Crystal  Case  Method  Remark  Result
[Ag(C2H2N3)2]⁻ dissolved in water  linear, singlet, ligand bound by 2 ring N; ligand, in any protonation state: 1,2,4-triazole  B3LYP-D4/C-PCM with no outer waters  -  Ag–N(ring) distance 2.080 Å
antipolar Pbca HfO2 (001) slab in vacuum (6 cation layers)  Miller indices referred to the 10.0 × 5.2 × 5.0 Å cell, unpassivated, 1 Ti_Hf per 52 Å² surface cell, dopants in the middle layers  one-shot HSE06 on r²SCAN+rVV10 orbitals and geometries  not checked against measurements  E_sol (from rutile TiO2, releasing m-HfO2) 0.397 eV per Ti
the reaction cyclo[CH(SiI)CHCHCHCH]* → cyclo[CH(Si)CHCHCHCH]* + I* on Si/Ti-terminated Ti5Si3(0001)  -  harmonic transition-state theory on RPBE//rev-vdW-DF2  the program warned about an electronic state; no saddle, as the path falls straight to the products  log10(k_rev/s⁻¹) at 300 °C, per site at unit coverages 3.7
an extra O atom in amorphous WSi2  mean over cells  r2SCAN  not checked against measurements; the glass itself settled at a site, which makes this unsure; the glass itself settled at a saddle, which makes this unsure; a learned potential made the glass  zero-point correction to the activation energy of diffusion -0.03 eV